## TaC (P-62m), on the lattice of TaN
PET-OMat-S (machine-learned potential) results
remark: without LO-TO splitting
ω_max(Γ): 815 cm-1

## barium calcium tantalate (Ba₃CaTa₂O₉) (P3̄m1)
DFT (r2SCAN) results
remark: without LO-TO splitting
ω_max(Γ): 827 cm-1

## Ba2ScTaO6 (P4/mmm)
TASK results
electron effective mass: 0.65 m0

## Cd5STe4 (R3m), +0.8% uniaxial strain along [1-100]
DFT (r2SCAN) results
strain energy per atom: 0.267 meV atom⁻¹
tension-positive uniaxial stress: 0.325 GPa